We ran PET-OMat-S (machine-learned potential) on CuGaGe [F-43m] and found that its E_form is 0.01 eV per atom.

When MgTe3Zn2 [Cmc21] is calculated with SevenNet-l3i5 (machine-learned potential), the E_form is -0.61 eV per atom.

We ran WC on MoRh2 [Immm] and found that its E_form is -0.18 eV per atom.

When Al4AsP3 [Pmm2] is calculated with MACE-MPA-0 (machine-learned potential), the E_form is -0.60 eV per atom.

We ran r2SCAN on C3Ca3Se [P-6m2] and found that its E_form is -0.82 eV per atom.

When KNaTe2Zn [I-4m2] is calculated with HSE06, the E_form is -0.84 eV per atom.

When CuGaLaNi [R3m] is calculated with HSE06, the E_form is -0.45 eV per atom.

When HfMg6O8 [Fm-3m] is calculated with r2SCAN, the E_form is -3.02 eV per atom.

When Ga2Se4Zn [P-42m] is calculated with WC, the E_form is -0.62 eV per atom.

When Br2Cl4Fr2KSc [I4/mmm] is calculated with PBEsol, the E_form is -2.06 eV per atom.

We ran PBEsol on Cs2Rb2OI2 [I4/mmm] and found that its E_form is -1.45 eV per atom.

When CaCu2Sn [P4/mmm] is calculated with HSE06, the E_form is -0.06 eV per atom.